[EV93] In3GaAl4As8 in Cm, #8, Ga_As[0] (site 2 of 8), simulation box of 32 atoms (remark: doubtful): total magnetic moment per cell = 0.228 μB, largest on-site spin moment = 0.034 μB